First-principles data

| compound | case | method | remark | result |
|---|---|---|---|---|
| α-cristobalite SiO₂(101) slab with single (Q3) silanols at a coverage of 4.9 nm⁻² | C atom (in C6H17HfN2S; bonded to 3 H and C; one of 2 alike) of the adsorbed product of the step O-Hf(NEtMe)3* + H2S → O-Hf(NEtMe)2(SH)* + HNEtMe (earlier: Hf(NEtMe)4 binds at O-H and loses NEtMe as HNEtMe), adsorbed at a surface density of 0.61 × 10¹⁴ per cm² | PBEsol ΔSCF on r2SCAN+rVV10 geometries | its lab check passed, but had no case like this; the product may have lower forms | C 1s binding energy (referenced to the vacuum level of the adsorbate-free surface, calibrated to one measured line) 289.69 eV |
| surface-hydroxylated m-HfO₂(-111) (2.3 OH_t and 2.3 OH_br per nm²) | C atom (bonded to 3 H and N) of intact adsorbed MeNH2, adsorbed at a surface density of 0.76 × 10¹⁴ per cm² | HSE06 ΔSCF on r2SCAN+rVV10 geometries | its lab check passed, but had no case like this | C 1s binding energy (referenced to the vacuum level of the adsorbate-free surface, calibrated to one measured line) 291.27 eV |
| uncovered (100) face of copper | C atom (bonded to H and 2 C, and to Cu of the surface) of intact adsorbed hexafluoroacetylacetone (enol), adsorbed at a surface density of 0.99 × 10¹⁴ per cm² | PBEsol ΔSCF on r2SCAN+rVV10 geometries | its lab check passed, but had no case like this | E_B(C 1s) (E_F = 0, calibrated to one experimental line) 284.41 eV |
| Ru(0001), with a quarter layer of O in hcp hollows (2×2) | C atom (in C12H9Co2O6; bonded to C and 2 Co, and to 2 Ru of the surface) of reacted dicobalt hexacarbonyl tert-butylacetylene (split into C12H9Co2O6 (on O and Ru) and H (on Ru)), coverage 0.57 per nm² | PBEsol ΔSCF on r2SCAN+rVV10 geometries | its lab check passed, but had no case like this; other products may be lower | E_B(C 1s) (E_F = 0, calibrated to one experimental line) 284.19 eV |
| amorphous Al2O3 with 7.2 OH per nm² | C atom (in a molecule with no bond to the surface; bonded to 2 C and F; one of 2 alike) of intact adsorbed hexafluorobutadiene, coverage 0.90 per nm² | r2SCAN ΔSCF on r2SCAN+rVV10 geometries | its lab check passed, but had no case like this; one small patch, and a learned potential made the glass; the surface is metastable, as it has a lower form | C 1s binding energy (referenced to the vacuum level of the adsorbate-free surface, calibrated to one measured line) 292.76 eV |
| fluorinated hexagonal (wurtzite) ZnO(10-10) with a surface F density of 11.9 nm⁻² | C atom (in CH3; bonded to 3 H, and to Zn of the surface) of reacted InMe3 (split into C2H6In (on F and O) and CH3 (on Zn)), adsorbed at a surface density of 0.75 × 10¹⁴ per cm² | HSE06 ΔSCF on r2SCAN+rVV10 geometries | its lab check passed, but had no case like this; the surface is metastable, as it has a lower form; other products may be lower | C 1s binding energy (referenced to the vacuum level of the adsorbate-free surface, calibrated to one measured line) 289.96 eV |